RuO4 adsorbed on fluorinated wurtzite ZnO(10-10), with 11.9 F per nm², coverage 0.75 per nm², intact by r2SCAN+rVV10 (remark: the surface is metastable, as it has a lower form) => shortest bond from adsorbate O to surface Zn 2.13 Å, largest change in Ru-O bond length on adsorption 0.033 Å
HfO2 in Pca21, Si on Hf's site, in its lowest form at each charge by HSE06 hybrid DFT (remark: the supercell may bias an open shell's anisotropy; not checked against measurements) => change in formation energy at a hydrostatic volume change of -1.5% (charge -1, Fermi level at the valence band top) 61 meV, change in formation energy at a hydrostatic volume change of +1.5% (charge -1, Fermi level at the valence band top) -70 meV, change in formation energy at -2% biaxial strain in the (001) plane (charge -1, Fermi level at the valence band top) 45 meV, change in formation energy at +2% biaxial strain in the (001) plane (charge -1, Fermi level at the valence band top) -185 meV, change in formation energy at -1% strain under uniaxial stress along [100] (charge -1, Fermi level at the valence band top) -2 meV, change in formation energy at +1% strain under uniaxial stress along [100] (charge -1, Fermi level at the valence band top) -5 meV
low-density a-InGaZnO₄ model with ρ = 5.24 g·cm⁻³, O atom (bonded to 1 In, 1 Ga and 2 Zn; 2.96 Å from the defect) at interstitial H (charge -1; as a hydroxyl; nearest metals Zn at 2.5 Å, In at 2.7 Å, Zn at 2.7 Å, Ga at 3.0 Å and Zn at 3.2 Å) by LAK on r2SCAN geometries (remark: such values missed their lab check; a learned potential made the glass; metals trap two of the electrons, and in HSE06 such forms are almost never as stable as charge +1; includes a lasting rearrangement of the glass) => quadrupole coupling C_Q of ¹⁷O -2.78 MHz
the reaction BH2Cl* → BH2* + Cl* on Ni(111) by RPBE//rev-vdW-DF2 => activation barrier from the adsorbed reactant 0.31 eV, energy of the transition state relative to the gas-phase reactant -0.74 eV